Simulation summary

We ran DD-RSH-CAM on interstitial hydrogen (H_i) in barium magnesium carbonate (R-3, #148) and found that its trap level E_t − E_v (−1/+1) is 5.09 eV and its trap depth E_c − E_t (−1/+1) is 3.94 eV.
We ran DFT-HSE06 on As on N's site next to Ca on Ga's site in wurtzite GaN (P63mc) (remark: As_N–Ca_Ga(+4) can rearrange into a lower defect; As_N–Ca_Ga(+4) may not be converged; As_N–Ca_Ga can rearrange into a lower defect; the host may rearrange around As_N–Ca_Ga(+4)) and found that its binding energy of the complex for (As_N–Ca_Ga)^{••••} from As_N^{•} + Ca_Ga^{•} + 2 h⁺ (isolated defects minus complex) is 1.76 eV.
When interstitial platinum (Pt_i) in anatase (titanium(IV) oxide) is calculated with DFT-HSE06, the photoluminescence linewidth at 300 K for recombination of a conduction-band electron with the defect in charge state +5 is 0.63 eV.
When the (100) face of La3GaOS5 (Pnma, #62) (terminated by S over Ga) is calculated with DFT-r2SCAN, the E − E_VBM of occupied surface states is 0.52 eV, the surface LUMO depth below the bulk conduction band minimum is 0.60 eV and the direction-averaged surface stress (tensile positive) is 0.7 N/m.
When the (001) face of Ba2Ir3O10 (C2/m, #12) (terminated by half a plane of O over IrO2) is calculated with DFT-r2SCAN, the sphere-integrated magnetisation of the outermost iridium atoms is 0.27 μ_B and the sphere-integrated magnetisation of the outermost oxygen atoms is 0.19 μ_B.
When migration of the aluminum interstitial in zirconium(IV) oxide (P21/c, #14) (monoclinic, q=+3) is calculated with DFT-HSE06, the ΔE_m for migration in the (1 0 0) plane is 2.31 eV.
We ran DFT-r2SCAN on the Hf_Ti + Ti_Hf antisite pair in Hf2Ti2C3 (C2/m, #12) (charge: 0) and found that its total energy change on exchanging the positions of two nearby atoms is 0.50 eV.
When chlorine substituting for oxygen (Cl_O) in strontium lutetium oxide (Pnma, #62) (4c position, (x, y, z) = (0.48, 0.25, 0.28)) is calculated with DFT-HSE06 (remark: further charges may be stable), the trap level E_t − E_v (0/+1) is 5.27 eV and the donor ionization energy (0/+1) is 0.03 eV.
When the (110) face of ordered Mg0.75Hg0.25Te (P-43m, #215) (terminated by MgHgTe2 over Mg2Te2, from the bulk band edges) is calculated with DFT-HSE06, the ionisation energy is 6.20 eV.
We ran DFT-HSE06 on tantalum substituting for tungsten neighboring nitrogen substituting for sulfur (Ta_W–N_S) in 2H-tungsten(IV) sulfide (P63/mmc, #194) and found that its binding energy of the complex for p-type limit, E_F = E_v (isolated defects minus complex) is 0.25 eV, its binding energy of the complex for E_F = E_v + E_g/2 (isolated defects minus complex) is -0.54 eV, its binding energy of the complex for n-type limit, E_F = E_c (isolated defects minus complex) is -0.58 eV and its binding energy of the complex for neutral defects (isolated defects minus complex) is 0.25 eV.
When the aluminum self-interstitial (Al_i) in rhombohedral tetraaluminium tricarbide (at the allowed chemical potentials that minimize its formation energy) is calculated with r²SCAN with HSE06 band edges (remark: further charges may be stable), the charge-state +3 formation energy (E_F at the VB maximum) is -0.02 eV, the charge-state +2 formation energy (E_F at the VB maximum) is 0.99 eV, the charge-state +1 formation energy (E_F at the VB maximum) is 2.56 eV and the charge-state 0 formation energy (E_F at the VB maximum) is 4.70 eV.
When the (10-110) face of TlErS2 (R-3m, #166) (terminated by S over TlEr) is calculated with r²SCAN+rVV10, the surface energy γ is 0.56 J/m².
We ran DFT-r2SCAN on the (102) face of CsV2OS2 (P4/mmm, #123) (terminated by half a plane of V over S) and found that its direction-averaged surface stress (tensile positive) is 0.0 N/m.
We ran DFT-r2SCAN on the (100) surface of TiP2S6 (Fdd2) (ending in half a plane of S over S, P, 2 S, Ti, half a plane of S and S) and found that its out-of-plane displacement of outer sulfur atoms (positive away from the slab centre) is -0.17 Å.
We ran DFT-HSE06 on the (10-2) face of CaN2F2 (C2/m, #12) (terminated by NF over Ca, from the bulk band edges) and found that its electron affinity (EA) is 1.26 eV.
We ran r²SCAN with HSE06 band edges on a silver-site vacancy (V_Ag) in chalcopyrite silver gallium disulfide (I-42d, #122) (at the allowed chemical potentials that minimize its formation energy) and found that its formation energy with the Fermi level at midgap is 0.00 eV.
We ran DFT-r2SCAN on the (0001) face of Y3Ir2PdSn3 (P-62m, #189) (terminated by Y3Pd over Ir2Sn3) and found that its work function Φ is 2.94 eV.
We ran r²SCAN+rVV10 with HSE06 band edges on the selenium self-interstitial (Se_i) in ordered CdSe0.2S0.8 (R3m, #160) and found that its number of unpaired electrons (q = +2) is 0.00, its number of unpaired electrons (q = +1) is 1 and its number of unpaired electrons (q = 0) is 0.00.
We ran DFT-r2SCAN on In on Hf's site next to N on O's site in monoclinic HfO2 (P21/c) and found that its binding energy of the complex for (In_Hf–N_O)^{••••} from In_Hf^{×} + N_O^{••••} (isolated defects minus complex) is 1.49 eV, its binding energy of the complex for (In_Hf–N_O)^{•••} from In_Hf′ + N_O^{••••} (isolated defects minus complex) is 1.56 eV, its binding energy of the complex for (In_Hf–N_O)^{•} from In_Hf′ + N_O^{••} (isolated defects minus complex) is 0.91 eV and its binding energy of the complex for (In_Hf–N_O)′′ from In_Hf′ + N_O′ (isolated defects minus complex) is -0.22 eV.
When magnesium substituting for silicon neighboring boron substituting for carbon (Mg_Si–B_C) in 4H-carborundum (P63mc, #186) is calculated with DFT-HSE06 (remark: B_C–Mg_Si(+3) can rearrange into a lower defect; B_C–Mg_Si can rearrange into a lower defect), the binding energy of the complex for (B_C–Mg_Si)^{•••} from B_C^{•} + Mg_Si^{•} + h⁺ (isolated defects minus complex) is 3.13 eV.
When F on O's site in Ba(NO3)Cl (Pnma) (site 8d at 0.07 0.55 0.35) is calculated with DFT-HSE06 (remark: further charges may be stable), the trap level E_t − E_v (0/+1) is 1.42 eV, the donor ionization energy (0/+1) is 3.47 eV, the acceptor ionization energy (−1/0) is 1.96 eV and the trap depth E_c − E_t (−1/0) is 2.93 eV.
We ran r²SCAN+rVV10 on C8H7NdO9 (P-1, #2) and found that its E_f is -1.09 eV per atom.
We ran r²SCAN with HSE06 band edges on potassium substituting for barium (K_Ba) in BaHfSi3O9 (P-6c2, #188) (at the allowed chemical potentials that minimize its formation energy) (remark: further charges may be stable) and found that its charge-state 0 formation energy (E_F at the VB maximum) is 1.72 eV and its charge-state -1 formation energy (E_F at the VB maximum) is 3.04 eV.
When manganese substituting for copper (Mn_Cu) in AgCuAl2S4 (I-42m, #121) (at the allowed chemical potentials that minimize its formation energy) is calculated with r²SCAN with HSE06 band edges, the charge-state 0 formation energy (E_F at the VB maximum) is 1.65 eV, the charge-state -1 formation energy (E_F at the VB maximum) is 4.27 eV, the charge-state -2 formation energy (E_F at the VB maximum) is 7.10 eV and the charge-state -3 formation energy (E_F at the VB maximum) is 10.28 eV.
We ran r²SCAN+U on the (0001) face of CoPtF6 (R-3, #148) (terminated by half a plane of Co over 3 F) and found that its E − E_VBM of occupied surface states is 0.90 eV and its direction-averaged surface stress (tensile positive) is -1.3 N/m.
When the (101) face of MnCo4Ge6 (I-42m, #121) (terminated by Co over Ge) is calculated with DFT-r2SCAN, the mean E_surf is 1.57 J/m² and the mean direction-averaged surface stress (tensile positive) is 0.4 N/m.
When Ta on Zn's site in Zn2TaN3 (Cmc21) is calculated with r²SCAN with HSE06 band edges, the zero-phonon line for hole capture in charge state +2 is 1.98 eV, the E_rel (h⁺ capture at q = +2) is 0.75 eV, the mean phonon energy E_ph for capture of a hole by the +2 charge state is 59 meV, the Huang–Rhys factor (lower bound) for hole capture in the +2 charge state is 12.8, the classical barrier height E_b for nonradiative h⁺ capture at q = +2 is 0.50 eV and the luminescence band maximum for radiative capture of a hole by the defect with charge +2 is 1.23 eV.
When the (110) face of Ba6Bi3O (Cmc21, #36) (terminated by Ba over Bi and Ba) is calculated with r²SCAN+rVV10, the work function Φ is 2.61 eV.
We ran r²SCAN with HSE06 band edges on niobium substituting for hafnium (Nb_Hf) in α-hafnium tungstate (remark: further charges may be stable) and found that its number of unpaired electrons (q = +1) is 0.00, its number of unpaired electrons (q = 0) is 1, its number of unpaired electrons (q = -1) is 2 and its number of unpaired electrons (q = -2) is 3.
We ran DFT-r2SCAN on the (10-11) face of CaMg2As2 (P-3m1, #164) (terminated by Mg over As) and found that its direction-averaged surface stress (tensile positive) is 0.6 N/m.
We ran DFT-r2SCAN on the (101) face of Ti4AlBi2 (I4/mcm, #140) (terminated by Ti over Bi) and found that its out-of-plane displacement of outer titanium atoms (positive away from the slab centre) is -0.41 Å.
We ran DFT-r2SCAN on a neutral scandium-site vacancy (V_Sc) in LiMnSc4S8 (Cm, #8) (lattice site 2a (0.76 0 0.27), μ_Sc at the Sc-rich limit) and found that its formation enthalpy is 6.49 eV.